{"formula": "H-covered Si(111) with one H adsorbed on each first-layer Si atom", "case": "recoil ejection of SiH from the surface, kicked group SiH, all atoms together (3 Si-Si bonds to the surface, Si height 1.50 Å below the highest atom), launched at 50° to the outward surface normal, azimuth random among open directions, cell area 1.15 nm², 0 K", "xc": "r2SCAN meta-GGA", "mean length of its Si-Si bonds to the surface (before the kick) [Å]": 2.35, "Si-H bond length within the group (before the kick) [Å]": 1.50, "total Bader charge of the group (before the kick) [e]": 0.05}